Calculated properties

- tetragonal YFeCrSi2 (space group I-4m2, #119), (100) surface plane, 5.8 Å thick film: DFT-PBEsol net magnetic moment 0.66 μB per atom
- CaCo4As2, (100) film, about 14 Å thick (on the ordered crystal's own axes), with P for the outermost As: DFT-r2SCAN net magnetic moment 0.70 μB per atom
- rhombohedral MnHgTe2 (space group R-3m, #166), (11-20) surface plane, 7.6 Å thick film: DFT (LDA) net magnetic moment 0.81 μB per atom
- rhombohedral MnFe2Ni2 (space group R-3m, #166), (0001) surface plane, 4.0 Å thick film: DFT (LDA) net magnetic moment 2.25 μB per atom
- tetragonal Hf2IrRhCo2Ga2 (space group P-4m2, #115): OFR2 net magnetic moment 0.25 μB per atom
- CuNiO2, (100) film, about 7 Å thick (on the ordered crystal's own axes), with Li for the outermost Cu: DFT-PBEsol net magnetic moment 0.08 μB per atom
- Ti2SnN, (11-20)-oriented film, ca. 8 Å thick, in the ordered crystal's own setting, outermost Sn sites occupied by Ge: DFT-HSE06 net magnetic moment 0.13 μB per atom
- tetragonal molybdenum(IV) oxide, (110) surface plane, 6.5 Å thick film: DFT-r2SCAN net magnetic moment 0.67 μB per atom
- GdPdSb (space group P63mc), (10-10) surface, 11.8 Å film: DFT-r2SCAN net magnetic moment 2.34 μB per atom
- orthorhombic europium dihydride (space group Pnma, #62), (001) surface plane, 3.5 Å thick film: DFT-PBEsol net magnetic moment 2.33 μB per atom
- hexagonal Co3Al (space group P-6m2, #187), (11-20) surface plane, 7.7 Å thick film: MS-PBEl net magnetic moment 1.20 μB per atom
- tetragonal EuAgSeF (space group P4/nmm, #129): DFT-HSE06 net magnetic moment 1.75 μB per atom
- cubic Fr2NaFeCl6 (space group Fm-3m, #225): r2SCAN+rVV10 net magnetic moment 0.50 μB per atom
- rhombohedral Cr2ZnC (space group R-3m, #166), (11-20) surface plane, 8.4 Å thick film: N12 net magnetic moment 0.42 μB per atom
- KAgReBr3Cl3 (space group P1): r2SCANh net magnetic moment 0.33 μB per atom
- tetragonal ScTi4In5 (space group P4/mmm, #123), (110) surface plane, 8.5 Å thick film: r2SCAN+D3(BJ) (remark: doubtful) net magnetic moment 0.49 μB per atom
- monoclinic Fe2PtNi4 (space group Cm, #8), (010) surface plane, 3.9 Å thick film: DFT-HSE06 net magnetic moment 1.48 μB per atom
- orthorhombic PtRh4Ni3 (space group Pmm2, #25): DFT-PBEsol net magnetic moment 0.32 μB per atom
- cubic TiMnRuSn (space group F-43m, #216), (110) surface plane, 4.3 Å thick film: DFT-PBEsol (remark: doubtful) net magnetic moment 0.66 μB per atom
- monoclinic Rb2IrO2F4 (space group C2/m, #12), (110) surface plane, 15.5 Å thick film: DFT-r2SCAN net magnetic moment 0.11 μB per atom
- V2FePt3, (010)-oriented film, t_film ≈ 11 Å, surface ∥ parent {110}_tet, Ni replacing the outermost Pt: DFT-PBEsol (remark: doubtful) net magnetic moment 0.04 μB per atom
- tetragonal CoPdZn2 (space group P4/mmm, #123), (110) surface plane, 8.2 Å thick film: DFT-PBEsol net magnetic moment 0.30 μB per atom
- monoclinic WV3Se8 (space group Cm, #8): r2SCAN+D3(BJ) net magnetic moment 0.21 μB per atom
- Mn2Ru2Rh2SiGe (space group P-4m2): v2-sregTM net magnetic moment 1.00 μB per atom
- tetragonal V4AgS8 (space group I-4m2, #119), (001) surface plane, 14.4 Å thick film: DFT-r2SCAN net magnetic moment 0.40 μB per atom
- tetragonal NaLiMnI4 (space group I-4, #82): r2SCAN+rVV10 net magnetic moment 0.71 μB per atom
- tetragonal TiAu2 (space group I4/mmm, #139), (101) surface plane, 9.5 Å thick film: DFT-r2SCAN net magnetic moment 0.32 μB per atom
- cubic CoNiZnGe (space group F-43m, #216), (110) surface plane, 6.0 Å thick film: DFT-PBEsol (remark: doubtful) net magnetic moment 0.01 μB per atom
- PtNi3 (space group C2/m): mBEEF net magnetic moment 0.66 μB per atom [measured: Ni0.75Pt0.25 (alloy): saturation moment per atom 0.44 μB]
- Ni3In (space group Pm-3m), (311) surface, 5.6 Å film: DFT-r2SCAN net magnetic moment 0.35 μB per atom
- PtFeO2 (space group R-3m): DFT-r2SCAN net magnetic moment 1.19 μB per atom
- tetragonal Co3Pt5 (space group P4/mmm, #123), (110) surface plane, 9.5 Å thick film: BEEF-vdW net magnetic moment 0.96 μB per atom